We ran r²SCAN+D4 on FeOCl-type titanium nitride iodide and found that its theoretical energy gap is 0.08 eV.